Computed values

r2SCAN-D4//ωB97X-D3(BJ) predicts that the dissociative attachment process e + ScI2(OH) → I + ScI(OH)⁻ in the gas phase (remark: not checked against measurements) has a thermodynamic threshold energy at 0 K of 2.83 eV.

rev-vdW-DF2 gives W-doped stepped Ir(211) (one dopant atom on the Ir site 0.7 Å below the surface) (remark: this method missed its lab check on pure metals) a W_Ir defect formation energy with chemical potentials from solid W and solid Ir of -0.93 eV and an E_seg (vs. equivalent site 4.6 Å deep, negative when this site is preferred) of 0.16 eV.

r2SCAN+rVV10 predicts that one Al atom on free-standing monolayer 1H-WS2 with O in place of one S of the upper face (at the transition state for passing through) has a shortest aluminum–tungsten distance of 2.34 Å and a sheet deformation energy of 7.90 eV.

CCSD(T)//ωB97X-D3(BJ) gives the reaction SiHClI(g) → SiHCl(g) + I(g) (remark: not checked against measurements) a BDE(0 K) of 1.81 eV.

rev-vdW-DF2//r2SCAN+rVV10 gives MoO2Cl2 adsorbed on a full inhibitor layer of benzenethiol (bound by PhSH → C6H5* + S* + ½ H2; 2.0 per nm²) on pristine Mo(110) (1.54 nm² cell) (remark: not checked against measurements) a non-dissociative adsorption energy (negative if bound) of -1.85 eV.

r2SCAN + Kubo-Greenwood on PBEsol geometries predicts that randomly distributed Nb_Al substitutional defects in Al3Nb [I4/mmm] (D022 structure, 12.0 per 100 lattice sites, or 16% of the Al sites, atoms at rest, averaged over directions) (remark: not checked against measurements; the host has few or slow carriers, so it may be off severalfold) has a ρ_0 of 254 μΩ cm and a ratio of residual resistivity ρ_0 to defect content of 21 μΩ cm per % of sites.

transition-state theory on r2SCAN+rVV10 gives the reaction O-H* + MoCp2H2 → O-MoH(C5H5)2* + H2 (MoCp2H2 = bis(cyclopentadienyl)dihydridomolybdenum) at a full inhibitor layer of (dimethylamino)trimethylsilane (bound by SiMe3(NMe2) + H* → SiC3H9* + C2H7N; 2.8 per nm²) on a-SiO2 with an OH site density of 4.1 sites/nm² (1.45 nm² cell, gas at 10 Pa) (remark: not checked against measurements; from a constrained structure, not a true saddle; one patch of a glass that a learned potential made; the slab has a lower form; with estimated vibrations) a log10 of the attempt frequency for reaction from the adsorbed state in s⁻¹ at 250 °C of 12.7 and a log10 k_fwd (k_fwd in s⁻¹, adsorbed reactant) at 250 °C of -21.7.

r²SCAN predicts that Ti solute in Mo2N [I41/amd] (rich limits set by the pure elements or spontaneous vacancies, ignoring other compounds) (remark: this method missed its lab check; the host's order may not be its lowest; the perfect host can distort, which makes this less sure; may not be converged with the cell's size; this route is in doubt) has a Q (V_Mo mechanism, equilibrium, Mo-rich, from the most stable site) of 2.99 eV and an activation energy for Mo-vacancy-mediated diffusion at equilibrium under N-rich conditions, referenced to the most stable site of 2.97 eV.

PBE0-D3(BJ) gives the gas-phase reaction SiCl3(OSiMe3) → SiCl3 + OSiMe3 a length of the Si-O bond to the dissociating ligand before dissociation of 1.590 Å, a total Wiberg-Mayer bond order to the leaving ligand of 0.83, a relaxed force constant of the dissociating bond of 576 N/m, a q_Bader(leaving ligand) in the reactant of -0.79 e and a vertical bond dissociation energy, electronic energy only of 557 kJ mol⁻¹.

r2SCAN+rVV10//rev-vdW-DF2 predicts that B2(a) → 2 B(a), CoSi(100), Co/Si termination (remark: the same calculation in rev-vdW-DF2 missed its lab check; the surface itself rearranges; the saddle has no imaginary mode on a rigid slab; a lower path, on which other bonds change too, may exist; the barrier may be far too high, as the path may not begin at the reactant's lowest pose; the slab's lower magnetic state isn't used) has an activation energy (E_a) relative to the adsorbed reactant state of 2.09 eV.

scalar-relativistic r2SCAN gives a neutral La atom interacting with a neutral Bi atom in vacuum (lowest electronic state found, the interaction energy over the bare nuclei's repulsion) (remark: not checked against measurements; r2SCAN's free La atom has a configuration that isn't the lowest in CCSD(T); lacks spin-orbit coupling, which matters here) an interatomic screening function at 1.2 Å separation of 0.00309, an interatomic screening function at 1.3 Å separation of 0.00231, an interatomic screening function at 1.4 Å separation of 0.00174, an interatomic screening function at 1.5 Å separation of 0.00131, an interatomic screening function at 1.6 Å separation of 0.000971 and an interatomic screening function at 1.8 Å separation of 0.000513.

r²SCAN predicts that substitutional Sc in fcc Ag (remark: the same calculation in PBEsol missed its lab check) has an isotropic elastic dipole (positive for lattice expansion) of 2.1 eV.